Within HSE12, W2TiS2Se4 [P3m1] is found to have a density of states within about 0.2 eV of the Fermi level of 0.116 states/eV per atom.
orthorhombic Sn3MgO4 [Amm2] was studied in evGW@r2SCAN, where its calculated band gap equals 1.93 eV.